Within AM05, a Sn substitutional on Ge (Sn_{Ge}) (next to 4 Ge and 4 Hf) in tetragonal HfAgGe2 in P4/nmm (1/16 substitution) (remark: doubtful: it includes the strain energy of another functional's geometry) is found to have a substitution energy of 0.36 eV.

An Al substitutional on In (Al_{In}) in orthorhombic In2Ga2P3As in Amm2 (1/8 substitution) was studied in r2SCAN+rVV10, where its substitution energy equals -0.73 eV.

A Hg substitutional on In (Hg_{In}) (next to 1 P and 3 Sb) in monoclinic In3Ga3PSb5 in Cm (1/9 substitution) was studied in r2SCAN+SOC (remark: doubtful: it includes the strain energy of another functional's geometry), where its substitution energy equals 0.75 eV.

Within r2SCAN, a Ni substitutional on Si (Ni_{Si}) in tetragonal Sc5SiS4 in I4/m (1/4 substitution) is found to have a substitution energy of 1.04 eV.

Ga substituting for Al (next to 1 As and 3 Sb) in InAl3AsSb3 in Amm2 (1 in 12) was studied in PET-OMAD-S+D3(BJ) (machine-learned potential), where its substitution energy equals 0.02 eV.

Within HSE06, an Ag substitutional on Rh (Ag_{Rh}) in orthorhombic Zr5Rh2Pt in Fmmm (1/8 substitution) is found to have a substitution energy of 2.24 eV.

A Nb substitutional on vanadium (Nb_{V}) (site 1 of 2) in orthorhombic CaV3Sb4 in Fmmm (1/12 substitution) was studied in PBEsol, where its substitution energy equals -0.03 eV.

A Ti substitutional on Ta (Ti_{Ta}) in tetragonal MgTaNi2 in P4/mmm (1/8 substitution) was studied in PBEsol, where its substitution energy equals -0.62 eV.

Within r2SCAN+SOC, a Zn substitutional on Si (Zn_{Si}) in rhombohedral TaNiSi in R-3m (1/8 substitution) is found to have a substitution energy of 1.03 eV.

Within HSE06, Sn substituting for Si in LaMn2BSi2 in P4/mmm (1 in 8) (remark: doubtful: it includes the strain energy of another functional's geometry) is found to have a substitution energy of 0.91 eV.

Within PBEsol, a S substitutional on Te (S_{Te}) (site 3 of 3) in monoclinic Y8Sb3Te4 in C2/m (1/8 substitution) is found to have a substitution energy of -1.30 eV.

Within r2SCAN, a S substitutional on vanadium (S_{V}) (site 2 of 3) in trigonal Ba5V5O14 in P-3m1 (1/5 substitution) (remark: doubtful) is found to have a substitution energy of 6.09 eV.